TASK gives ZnTe (P6<sub>4</sub>22, hexagonal) (-3% equibiaxial strain in (10-10)) a mean electron mass of 0.11 m_e. In the lab, unstrained ZnTe (cubic (Td), F-43m) shows an electron mass of 0.12 m_e (single crystal).
optB88-vdW gives HgCN<sub>2</sub> (P2<sub>1</sub>/c, monoclinic) a mean electron mass of 1.14 m_e.
DFT-PBEsol gives MgCu<sub>2</sub>SiS<sub>4</sub> (Pmn2<sub>1</sub>, orthorhombic) ((100) in-plane biaxial strain of +1.5%, no out-of-plane cell relaxation) a mean electron mass of 0.22 m_e.
TASK predicts that PbAl2HfO6 (Amm2) (remark: doubtful) has a mean electron mass of 1.00 m_e.
DFT-PBEsol gives BaSrGa<sub>4</sub>O<sub>8</sub> (P1, triclinic) (using the BaSrAl<sub>4</sub>O<sub>8</sub> cell parameters) a mean electron mass of 0.35 m_e.
DFT-r2SCAN predicts that AgAlSTe (C2, monoclinic) (ordered, space group C2) has a mean electron mass of 0.21 m_e.
vdW-DF2 predicts that C<sub>2</sub>H<sub>7</sub>N<sub>3</sub>S<sub>2</sub> (P-1, triclinic) has a mean electron mass of 1.67 m_e.
DFT-PBEsol gives Ba2BiTaO6 (Pmm2) (-3% uniaxial strain along [010]) (remark: doubtful) a mean electron mass of 1.22 m_e.
r²SCAN+D3(BJ) predicts that Cd<sub>2</sub>Zn<sub>3</sub>Se<sub>5</sub> (I-4m2, tetragonal) (+2.4% equibiaxial strain in (001)) has a mean electron mass of 0.11 m_e.
DFT (LDA) predicts that Ca<sub>2</sub>SnI<sub>6</sub> (R-3m, rhombohedral) has a mean electron mass of 0.38 m_e.
DFT-PBEsol gives N-Nb<sub>2</sub>O<sub>5</sub> (C2/m, monoclinic) (-3.6% equibiaxial strain in (001)) (remark: doubtful: the cell isn't fully relaxed) a mean electron mass of 0.80 m_e. As measured, unstrained Nb2O5 (phase not stated) has an electron mass of 3 m_e (density-of-states).
DFT-PBEsol gives Sr<sub>3</sub>Ta<sub>2</sub>O<sub>8</sub> (R-3m, rhombohedral) a mean electron mass of 0.42 m_e.